DFT results

TiV2Cr (P4/mmm), neutral H(i) defect, 32-atom cell, from the pure elements | hybrid DFT (HSE06) (remark: doubtful: it includes the strain energy of another functional's geometry) | defect formation enthalpy ΔH_f -0.88 eV
Cu2SnTe3 (Imm2) | DFT (r2SCAN) | calculated band gap 0.00 eV
La3In3Ga (P-1), neutral V(La) defect (8-fold site), 28-atom cell | WC | mean density of states in a window of roughly ±0.4 eV centred on E_F 0.905 states/eV per atom
La4Ni3Pb4 (R3), Sr(La) defect (7-fold site), 1 in 12 | DFT (PBEsol) | mean density of states in a window of roughly ±0.4 eV centred on E_F 0.758 states/eV per atom
DyIr2Si2 (I4/mmm) | DFT (PBEsol) | total magnetic moment per atom 0.95 μB/atom
AlGaBi2S4 (C2/m) | DFT (r2SCAN) | mean density of states in a window of roughly ±0.4 eV centred on E_F 0.106 states/eV per atom
PdSiS3 (C2/m) | hybrid DFT (HSE06) | onset of the high-absorption region (α ≥ 10/μm) 3.049 eV | optical reflectivity at a wavelength of 589 nm 22.33 % | optical constant n at 589 nm 2.792 | extinction coefficient at 589 nm 0.000 | optical constant n at 193 nm 2.348 | extinction coefficient at 193 nm 1.067
TlCdAsBr6 (P312), (11-20) surface, 3.5 Å film | DFT (LDA) (remark: doubtful: it includes the strain energy of another functional's geometry) | surface energy per unit area 0.22 J m⁻²
Ti2TaMo3 (P4mm) | PET-OMAD-S (machine-learned potential) | bulk elastic modulus 172 GPa
Ta2WMo3N4 (P4mm), (110)-oriented surface, 6.4 Å film | BEEF-vdW (remark: doubtful: it includes the strain energy of another functional's geometry) | surface energy per unit area 2.19 J m⁻²
Pd2NiAu (R-3m), (10-10)-oriented surface, 7.9 Å film | DFT (r2SCAN) | total magnetic moment per atom 0.38 μB/atom
layered perovskite distrontium ruthenate, Cl(O) defect (next to 2 Ru), 12.5% Cl | hybrid DFT (HSE06) (remark: doubtful: the cell isn't fully relaxed) | mean density of states in a window of roughly ±0.4 eV centred on E_F 0.191 states/eV per atom
Mo2SeTe3 (Pm) | PET-OMat-S (machine-learned potential) (remark: doubtful: it includes the strain energy of another functional's geometry) | heat of formation -0.35 eV/atom
HgO (mercury oxide) (P3221), As(O) defect, 1 in 12 | PBEsol+D3(BJ) | net magnetic moment of the simulation cell (spin only) 0.997 μ_B | max. atomic spin moment m_s 0.253 μ_B
Au8Sn2SiGeSb4 (C2/m) | DFT (r2SCAN) | atomic volume 21.9 Å³ per atom
Ca2La4As3N2 (I4/mmm), neutral V(N) defect, 33-atom cell | DFT (r2SCAN) | mean density of states in a window of roughly ±0.4 eV centred on E_F 0.331 states/eV per atom
Mg5Ni (P-62m), neutral Mg(Ni) defect, 36-atom cell | DFT (r2SCAN) | average displacement of first-nearest-neighbor atoms away from the defect site 0.102 Å | largest atomic shift in the host crystal 0.138 Å
RhCoCu2Al6 (P3m1), Hg(Al) defect (next to 6 Al, 1 Co, 1 Cu and 3 Rh), 1 in 18 | SevenNet-0 (machine-learned potential) | ΔE_sub 1.59 eV
TaNbN2 (P-3m1), neutral N vacancy, 36-atom cell | DFT (r2SCAN) | average displacement of first-nearest-neighbor atoms away from the defect site 0.042 Å | largest atomic shift in the host crystal 0.049 Å
TaNbSnTe6 (Cm) | rVV10 | bulk elastic modulus 33 GPa
LuFe4B (P6/mmm), C(B) defect, 1 in 6 | DFT (PBEsol) | mean density of states in a window of roughly ±0.4 eV centred on E_F 0.873 states/eV per atom | electron spin polarization in an energy window around E_F -20.27 % | net magnetic moment of the simulation cell (spin only) 40.87 μ_B | max. atomic spin moment m_s 2.312 μ_B
GaAlTe3 (Cc), (010)-oriented surface, 12.6 Å film | DFT (r2SCAN) | ionisation energy 5.19 eV
Sr2Zn6In (P-3m1) | DFT (LDA) (remark: doubtful: it includes the strain energy of another functional's geometry) | heat of formation -0.21 eV/atom
HfRuGa5 (P4/mmm), Sc(Hf) defect, 1 in 4 | PET-MAD-S 1.6 (machine-learned potential) | ΔE_sub -0.76 eV
GdV4Mn3O12 (Im-3), neutral v(Mn) defect, 40-atom cell | DFT (r2SCAN) | mean density of states in a window of roughly ±0.4 eV centred on E_F 0.290 states/eV per atom | electron spin polarization in an energy window around E_F 99.65 % | net magnetic moment of the simulation cell (spin only) 47 μ_B | max. atomic spin moment m_s 6.789 μ_B
Ni2AuInSb (P3m1), (11-20)-oriented surface, 6.3 Å film | r²SCAN+rVV10 | mean density of states in a window of roughly ±0.2 eV centred on E_F 0.679 states/eV per atom
ZrCl2I2 (P2/c), neutral V(Cl) defect, 30-atom cell, from the pure elements | rVV10 | defect formation enthalpy ΔH_f 3.88 eV
BaLaAgS3 (P21/m), neutral S vacancy (6-fold site), 24-atom cell | r²SCAN+D3(BJ) | calculated maximum gap around the Fermi energy 1.108 eV | calculated E_LUMO − E_HOMO 1.108 eV
RuPt2 (I4/mmm), (001)-oriented surface, 5.8 Å film | DFT (PBEsol) (remark: doubtful) | mean density of states in a window of roughly ±0.2 eV centred on E_F 1.391 states/eV per atom
Sr2CuGe2, (010) surface slab, about 9 Å thick (on the ordered crystal's own axes), with La for the outermost Sr | HSEsol | calculated band gap 0.00 eV
double perovskite strontium aluminum tantalate, Pt(Ta) defect, 1 in 4 | DFT (r2SCAN) | lattice parameter a 7.781 Å | mean dopant-site bond length (CN = 6) 1.979 Å | per-atom volume change ΔV/V_0 -0.487 %
Zr5Ge3 (P63/mcm), Mn(Zr) defect (8-fold site), 1 in 20 | DFT (PBEsol) | ΔE_sub 1.57 eV